Formula & System & Theory & Theoretical VBM–CBM gap [eV] \\
\hline
ScSbSeTe$_{2}$ & nanosheet, +4% equibiaxial in-plane strain & hybrid DFT (HSE06) & 1.5 \\